Calculated properties

At the GGA-PBEsol level, La substituting for Ba in BaYB12 (Fm-3m) (1 in 4) shows a substitutional energy of -0.8 eV.
At the PET-MAD-S 1.6+D3(BJ) (machine-learned potential) level, a tantalum-on-titanium substitution (TaTi) in lead zirconate titanate 50/50 (R3m) (1 in every 4 substituted) shows a substitutional energy of 0.5 eV.
At the GGA-PBEsol level, a gold-on-germanium substitution (AuGe) in Mn3Ge (Pm-3m) (1 in every 8 substituted) shows a substitutional energy of 1.5 eV.
At the GGA-PBEsol level, a chromium-on-boron substitution (CrB) in hexagonal magnesium boronitride (1 in every 8 substituted) shows a substitutional energy of 4.1 eV.
At the HSE level, a gallium-on-zinc substitution (GaZn) in Pt9CuZn2 (P4/mmm) (1 in every 8 substituted) shows a substitutional energy of -0.4 eV.
At the HSE level, Co substituting for Ag in B11 TiAg (P4/nmm) (1 in 16) shows a substitutional energy of 1.2 eV.
According to GGA-PBEsol, a zinc-on-silicon substitution (ZnSi) in B2 cobalt monosilicide (1 in every 16 substituted) (remark: doubtful) has a substitutional energy of -0.1 eV.
According to SCAN+rVV10, a hafnium-on-scandium substitution (HfSc) in YScPt2 (Fm-3m) (1 in every 8 substituted) (remark: doubtful: it includes the strain energy of another functional's geometry) has a substitutional energy of 0.5 eV.
At the MACE-MPA-0 (machine-learned potential) level, a silicon-on-tellurium substitution (SiTe) (3-fold site) in beta-diarsenic tritelluride (R-3m) (1 in every 21 substituted) (remark: doubtful: it includes the strain energy of another functional's geometry) shows a substitutional energy of 1.2 eV.
At the DFT-LDA level, a platinum-on-nickel substitution (PtNi) in Nb6NiAu (Pm-3) (1 in every 4 substituted) (remark: doubtful: it includes the strain energy of another functional's geometry) shows a substitutional energy of -1.6 eV.
At the PBEsol+D3(BJ) level, Ga substituting for Cd (site 3 of 3) in MgCd6Te7 (Cm) (1 in 12) (remark: doubtful: it includes the strain energy of another functional's geometry) shows a substitutional energy of 0.7 eV.
At the HSE level, a sulfur-on-selenium substitution (SSe) in Ba4BiSe2 (I4_1/amd) (1 in every 8 substituted) shows a substitutional energy of 0.0 eV.
At the r2SCAN-L level, a sulfur-on-nitrogen substitution (SN) in Nb2WCN2 (P-6m2) (1 in every 8 substituted) (remark: doubtful: it includes the strain energy of another functional's geometry) shows a substitutional energy of 2.1 eV.
According to TM, a lanthanum-on-calcium substitution (LaCa) in BaCaMg (C2/m) (1 in every 12 substituted) (remark: doubtful: it includes the strain energy of another functional's geometry) has a substitutional energy of 0.5 eV.
According to rVV10, a silicon-on-indium substitution (SiIn) in Ge2BiInTe5 (P3m1) (1 in every 4 substituted) has a substitutional energy of 0.8 eV.
According to DFT-LDA, an aluminum-on-manganese substitution (AlMn) (site 2 of 2) in MnBi2S4 (P-1) (1 in every 4 substituted) (remark: not the ground state; doubtful: it includes the strain energy of another functional's geometry) has a substitutional energy of -0.9 eV.
At the GGA-PBEsol level, Pb substituting for Li (site 2 of 5) in Li4TeO5 (P-1) (1 in 16) shows a substitutional energy of 4.8 eV.
At the OFR2 level, W substituting for Mo (site 2 of 2) in VMo2TaS8 (Pmm2) (1 in 4) (remark: doubtful: it includes the strain energy of another functional's geometry) shows a substitutional energy of 0.2 eV.
At the HSE level, Bi substituting for Sb in Pd2SbTe3 (P-3) (1 in 6) shows a substitutional energy of 0.0 eV.
According to HSE, a hafnium-on-tantalum substitution (HfTa) in YTaGe (I4/mmm) (1 in every 10 substituted) has a substitutional energy of -0.1 eV.
According to SevenNet-0 (machine-learned potential), In substituting for Mg in MgCd3S4 (P3m1) (1 in 4) has a substitutional energy of 1.5 eV.
According to GGA-PBEsol, a tungsten-on-vanadium substitution (W_V) in L12 VRh3 (1 in every 8 substituted) has a substitutional energy of 0.5 eV.
At the HSE level, a bismuth-on-tin substitution (BiSn) in SnGe5Se5Te (P3m1) (1 in every 4 substituted) (remark: doubtful) shows a substitutional energy of 1.0 eV.
At the r²SCAN level, a tungsten-on-titanium substitution (WTi) (7-fold site) in Ti5Se4 (I4/m) (1 in every 15 substituted) shows a substitutional energy of 2.0 eV.